Calculated properties

When the reaction MoCl5 → MoCl4* + Cl* at a full inhibitor layer of 1,3-dimethylimidazol-2-ylidene (bound by IMe → C5H7N2* + ½ H2; 2.6 per nm²), less one molecule per cell, on clean (110) surface of molybdenum (slab cell with a surface area of 1.54 nm²) is calculated with r²SCAN+rVV10, the smaller reactive Mo-Cl separation at the transition state is 2.48 Å, the reacting Mo-Cl distance at the transition state (longer of two) is 3.03 Å and the reacting Mo–Mo distance in the transition state is 2.66 Å. When SiH3(NiPr2) adsorbed on the hydroxylated α-Al2O3 (0001) surface (15.3 bridging OH nm⁻²) (coverage 0.73 × 10¹⁴ cm⁻², molecular state) is calculated with r²SCAN+rVV10, the d_min(H_ads···H_surf), nonbonded is 1.97 Å. When vacancy-compensated Ba-doped ZrO2 (monoclinic, P21/c) with 3.12% Ba on cation sites and 1.56% vacancies on O sites (ε_xx = ε_yy = +1% referred to the polar phase's (001) plane, this phase's own lowest-energy orientation, one SQS realization, Zr31BaO63) is calculated with r²SCAN+rVV10, the unit-cell volume per cation site is 35.44 Å³ and the σ_in-plane, mean (+ tensile, − compressive) is 3.1 GPa. When a vacancy of O in alpha-quartz SiO2 (space group P3221) (charge -1, spin 1/2, about C1 symmetry, nucleus: O with 2 Si at 1.61 to 1.63 Å, 4.23 Å from the atom with the most spin) is calculated with HSE06 (remark: a lower, rearranged state exists), the integrated p spin density inside the atomic PAW sphere is 0.003 electrons. When the reaction O2* → 2 O* on Mo/Si-terminated tetragonal MoSi2(110) is calculated with harmonic transition-state theory on rev-vdW-DF2 (remark: this method missed its lab check on barriers; it probably has a faster way to split; the saddle is mainly another motion than the bond's breaking), the log10 k_fwd (s⁻¹) at 200 °C is 11.7, the log10 k_fwd (s⁻¹) at 300 °C is 11.9, the log10 k_fwd (s⁻¹) at 400 °C is 12.0, the log10 of the reverse reaction rate per site in s⁻¹ at unit coverages and 300 °C is -23.9 and the reactive sticking coefficient at 300 °C (log10) is 0.0. We ran r²SCAN with semicore states on a Zn atom (bonded to 4 O at 1.91 to 2.10 Å) in non-crystalline In–Ga–Zn oxide with [In]:[Ga]:[Zn] = 5:1:3 (defect-free quenched configuration #2) (remark: such values missed their lab check; a learned potential made the glass; the sign means little, as η is near 1) and found that its ⁶⁷Zn NMR quadrupolar coupling parameter C_Q is -20.5 MHz. When the gas-phase reaction Zr(SiH3)(NMe2)3 → Zr(SiH3)(NMe2)2 + NMe2 is calculated with ωB97M-V//PBE0-D3(BJ) (remark: not checked against measurements), the bond dissociation enthalpy (BDE) at 298 K is 394.7 kJ/mol, the Gibbs free energy change of the reaction at 298 K and 1 bar is 331 kJ/mol, the Gibbs free energy change of the reaction at 500 K and 1 bar is 287 kJ/mol and the Gibbs free energy change of the reaction at 700 K and 1 bar is 245 kJ/mol. When In adatom on free-standing 1L 1H-TaS2 with one V_Ta point defect (relaxed adsorption geometry) is calculated with rev-vdW-DF2 (remark: the same calculation in r2SCAN+rVV10 missed its lab check), the vertical distance from the sheet midplane is 3.20 Å. We ran PBE0-D3(BJ)/SMD//B3LYP-D4 on the aqueous cleavage of the Si-O bond of Si(OSiH3)2(OH)-OSiH3 (a cluster model of SiO2) by HF with H3PO4 (3 further explicit waters, etchant at 1 mol/L, its parts already together, associative path) (remark: this method missed its lab check) and found that its relative Gibbs energy of the pre-reactive complex (25 °C, separated reactants as zero) is 28.1 kJ/mol, its ΔG‡(TS1) vs. separated reactants (Si–F formation, 25 °C) is 66.0 kJ/mol, its G_rel of the 1st intermediate (adduct, T = 25 °C, referenced to separated reactants) is 46.4 kJ/mol, its G(INT2, adduct) − G(separated reactants) at 25 °C is 38.8 kJ/mol, its ΔG‡ for Si-O bond cleavage via TS3 measured from the separated reactants at 25 °C is 43.8 kJ/mol and its Gibbs free energy of the product complex relative to the separated reactants at 25 °C is 19.2 kJ/mol. When an O atom (bonded to 1 In and 3 Zn; 2.79 Å from the defect) at an O vacancy (charge +2; the missing O was bonded to 3 In; nearest metals In at 2.2 Å, In at 2.3 Å, In at 2.4 Å, Zn at 2.8 Å and Ga at 3.4 Å) in amorphous InGaZnO4 (cooled at 3 K/ps) is calculated with r2SCAN (remark: not checked against measurements; a learned potential made the glass; includes a lasting rearrangement of the glass; without the cell's charged background, about 0.2 eV higher per unit of positive charge; with the core hole its sign may differ), the O 1s BE shift (initial state only) vs. mean O BE of the defect-free film is 0.20 eV and the O 1s binding energy shift without final-state effects, relative to the same atom in the absence of the defect is 0.53 eV. We ran PBEsol ΔSCF on r²SCAN+rVV10 geometries on an O atom (in MoO2; bonded to Mo, and to 3 W of the surface; one of 2 alike) of the adsorbed product of the step MoO2Cl* → MoO2* + Cl* (earlier: MoO2Cl2 dissociates at its bond to Cl) on pristine tungsten (110) substrate (surface concentration Γ = 0.88 nm⁻²) (remark: not checked against measurements; the product may have lower forms) and found that its O 1s binding energy shift relative to O bonded to Mo in gas-phase MoO2Cl2 (work function of the adsorbate-free surface added) is -2.36 eV. We ran optB88-vdW//rev-vdW-DF2 on bond cleavage in Ta(NH)F3* yielding TaNF3* + H* on ε-TaN(10-11) terminated by N atoms (remark: this method puts whole depositions too far uphill) and found that its reaction energy with each species adsorbed separately is -0.79 eV. We ran rev-vdW-DF2//r²SCAN+rVV10 on atomic H adsorbed on fluorinated monoclinic ZrO2(-111), with 18.0 F per nm² (at an adsorbate coverage of 0.75 per square nanometre) (remark: not checked against measurements; the surface is metastable, as it has a lower form; a bond of the surface opens) and found that its adsorption energy E_ads (negative = exothermic) is -1.23 eV and its adsorption energy relative to ½ H2 is 1.20 eV. We ran PBEsol ΔSCF on HSE06 geometries on a Si atom (bonded to 1 H at 1.47 Å, 2 O at 1.62 to 1.63 Å and 1 Si at 2.39 Å; bonded to the added H; 0.1 Å into the amorphous SiO2 from the Si/SiO2 interface at the channel's upper face) at interstitial H (charge +1; 1.3 Å into the amorphous SiO2 from the Si/SiO2 interface at the channel's upper face) in a stack of HfO2/SiO2/Si(001) (remark: atoms' shifts narrowly missed their lab check; one small model of the interface; the frozen core made Si's shifts 12% too large in test molecules; includes this model's interface dipole) and found that its Si 2p core-level shift relative to the mean binding energy inside defect-free Si is 1.80 eV, its Si 2p initial-state shift with respect to the average binding energy in the interior of the silicon without the defect is 1.05 eV and its contribution of final-state effects to ΔE_B(Si 2p), measured from the mean E_B inside the Si without the defect is 0.75 eV. We ran rev-vdW-DF2//r²SCAN+rVV10 on the reaction I(g) → I(surface) on initially bare Cu(110), after adsorbing 5.6 I per nm² (0.72 nm² cell) (remark: r2SCAN+rVV10 missed its lab check) and found that its average reaction energy from zero to this coverage is -3.04 eV. When the reaction SiFCH3* → CH3* + SiF* on Ni-terminated δ-Ni2Si(100) (axes b < a < c) is calculated with rev-vdW-DF2 (remark: this method missed its lab check), the E_a from the adsorbed reactant is 0.57 eV. When Sc on the In site in bixbyite In2O3 (space group Ia-3) (charge +1, spin 1/2, on the In site with 6 O at a mean 2.19 Å, about C1 symmetry, nucleus: In with 6 O at 2.13 to 2.30 Å, 4.87 Å from the atom with the most spin) is calculated with PBEsol on HSE06 geometries, the NQCC of ¹¹⁵In is -93.7 MHz and the spin density integrated over the atom's Voronoi cell is 0.001 electrons. When the midpoint of the slip by 1/6[11-2] on (111) in a random fcc Cu0.917Pd0.083 alloy (without segregation) is calculated with PBEsol on r²SCAN geometries (remark: not checked against measurements), the generalized stacking fault energy is 187 mJ/m². When Ir (space group Fm-3m) (under a constant hydrostatic pressure of 4 GPa) is calculated with PBEsol, the lattice parameter a is 3.817 Å. We ran rev-vdW-DF2 on Ni(EtCp)2 adsorbed on Al/Ni-terminated NiAl(110) and found that its zero-point energy change on adsorption (ΔZPE) is 0.02 eV, its Bader net charge Q_ads is 0.19 e, its work-function difference between the surface with and without the adsorbate, one adsorbate per 1.64 nm² is -1.10 eV and its highest harmonic vibrational frequency of the adsorbate is 3154 cm-1. When a near-interface O vacancy in Al2O3/4H-SiC(0001) (0.8 Å into the amorphous Al2O3 from interface 1, the Si face, (0001), of 4H-SiC against Al2O3, total charge 0, reaction: the O vacancy + H2 → 2 H on its cations) is calculated with r2SCAN (remark: one path at one site in one model; only H's modes are counted; not checked against measurements), the zero-point energy correction to the forward activation energy, with hydrogen is 0.024 eV, the forward-barrier shift from zero-point motion with deuterium is 0.017 eV, the ZPVE correction to the reverse reaction barrier with H is -0.037 eV, the ΔZPE‡_rev (D) is -0.026 eV, the zero-point vibrational energy (ZPVE) correction to the energy of reaction, with H is 0.061 eV and the ΔE_ZPE (reaction, D) is 0.043 eV. When the thermal ALD process for RhAl with RhF6 as the first precursor and AlH(CH3)2 as the second reactant on Al- and Rh-co-terminated RhAl(110) (doses: 10 Pa for 2 s then 100 Pa for 10 s, with 5 s purges) is calculated with a mean-field microkinetic model on rev-vdW-DF2 (worse than guessing on published processes) (remark: this model missed its lab check; saturation is unsure, as dense layers rebuild the surface; by-products leave only because the model's crowding weakens their binding; self-limited growth, off the film's composition, with solid C favoured; the outcome rests on a by-product's vapour pressure, which is very unsure), the net growth per cycle (GPC) of Al at 100 °C is 0.00 atoms/nm² and the net growth per cycle (GPC) of Rh at 100 °C is 5.3 atoms/nm². When a Zn atom (neighbours O at 1.88, 1.89, 1.92 and 2.11 Å; nearest metal Ga at 2.95 Å; 2.75 Å from the defect) at an O vacancy (charge +2; the missing O was bonded to 1 Ga and 3 Zn; nearest metals Zn at 2.0 Å, Zn at 2.5 Å, Zn at 2.7 Å, Ga at 2.8 Å and Ga at 3.1 Å) in non-crystalline In–Ga–Zn oxide with [In]:[Ga]:[Zn] = 1:3:6 is calculated with r2SCAN (remark: such values missed their lab check; a learned potential made the glass; includes a lasting rearrangement of the glass), the ⁶⁷Zn NMR quadrupolar coupling parameter C_Q is 24.5 MHz and the asymmetry η_Q of the quadrupole coupling tensor is 0.59. We ran RPBE on an isolated Mo adatom at the B-type step (triangular microfacet) on Rh(111) (remark: the same calculation in r2SCAN+rVV10 missed its lab check on barriers; the adatom is metastable, as it's lower once it enters or rearranges the surface) and found that its hopping activation energy on the upper side of the step, on the terrace is 0.403 eV, its ledge diffusion barrier, hopping at the foot of the step is 0.450 eV, its barrier for adatom descent by rolling over the step edge, from the upper-edge site is 0.616 eV, its Ehrlich-Schwoebel (ES) barrier, hopping mechanism, as descent saddle minus terrace saddle is 0.675 eV, its step-descent barrier by exchange, from the upper step edge is 0.068 eV and its Ehrlich-Schwoebel (ES) barrier, exchange mechanism, as descent saddle minus terrace saddle is 0.128 eV. We ran r2SCAN on intergranular diffusion of Ag along the Σ5 (310)[001] symmetrical tilt boundary in fcc Au (remark: this method missed its lab check) and found that its energy barrier for migration along [001] of the pair formed by Ag on an Au site and an Au vacancy is 0.57 eV. When the reaction Si-N + HF → Si-F + H-N of one molecule with one Si-N bond in amorphous SiCN:H dielectric whose H atomic fraction is 39% (represented by Si36N22C28H54) (single representative site, Si-N length 1.72 Å, attacked Si coordination 3 N + 1 C, leaving N coordination 1 H + 2 Si, angles at N of 118 and 128 deg to the bond) is calculated with r²SCAN on r²SCAN+rVV10 geometries (remark: barely checked against measurements; the glass is a bond-switching model; other bonds change too; probably about 0.2 eV too low, to judge by coupled cluster on molecules; the highest of 3 saddles; a higher saddle may lie on the way), the transition-state energy relative to the gas-phase molecule and pristine glass is 0.79 eV and the activation energy E_a from the lowest-energy pre-reaction state at the bond is 1.05 eV. When the reaction pyridine → C5H4N* + H* (by C-H scission, on the surface's metal atoms) on clean TiN(100) (slab cell with a surface area of 1.16 nm²) is calculated with rev-vdW-DF2//r²SCAN+rVV10 (remark: r2SCAN+rVV10 missed its lab check on barriers; its electronic state is in doubt), the activation energy from the adsorbed state is 1.15 eV and the energy of the transition state with respect to the separated reactants is 0.21 eV. When the elementary step SiClI2* + * → SiI2* + Cl* on NiSi2(111) with Si termination is calculated with harmonic transition-state theory on RPBE//rev-vdW-DF2 (remark: a reactant or product has no intact minimum), the log10 k_fwd (s⁻¹) at 200 °C is 5.6, the log10 k_fwd (s⁻¹) at 300 °C is 6.9 and the log10 k_fwd (s⁻¹) at 400 °C is 7.8. When [Cr(C3H4N2)(H2O)5]³⁺(aq) ⇌ [Cr(C3H4N2)(OH)(H2O)4]²⁺(aq) + H⁺(aq) (ligand, in any protonation state: imidazole) is calculated with ωB97M-V/C-PCM//B3LYP-D4 with no outer waters and a literature proton hydration energy (remark: the same calculation in ωB97M-V/SMD missed its lab check), the pKa (25 °C) is -9.7. We ran harmonic transition-state theory on RPBE//rev-vdW-DF2 on the reaction acac* + HI* → Hacac* + I* on Ru(0001) (Hacac: acetylacetone (enol), acac: acetylacetonate) (remark: a lower minimum lies just before the saddle) and found that its log₁₀(k_1/s⁻¹), forward step, per site with θ = 1 for each adsorbed reactant, T = 200 °C is 10.6, its log₁₀(k_1/s⁻¹), forward step, per site with θ = 1 for each adsorbed reactant, T = 300 °C is 10.8 and its log₁₀(k_1/s⁻¹), forward step, per site with θ = 1 for each adsorbed reactant, T = 400 °C is 10.9. When an intermediate formed when MoO2I2 undergoes gas-phase ligand exchange with BH3 to yield MoH(O)2I and BH2I (singlet, whose only reacting bonds are the old Mo-I and the new Mo-H, off the path) is calculated with r²SCAN-D4//ωB97X-D3(BJ) (remark: not checked against measurements), the enthalpy change from the free reactants at 298 K is -100.8 kJ/mol. We ran scalar-relativistic ωB97M-V on a single gas-phase pair of neutral S and Ti atoms (for the lowest-energy unrestricted determinant found) (remark: unlike r2SCAN's) and found that its net number of unpaired electrons at 1 Å is 2, its net number of unpaired electrons at 1.2 Å is 2, its net number of unpaired electrons at 1.3 Å is 0.00, its net number of unpaired electrons at 1.4 Å is 0.00, its net number of unpaired electrons at 1.5 Å is 0.00 and its net number of unpaired electrons at 1.6 Å is 0.00.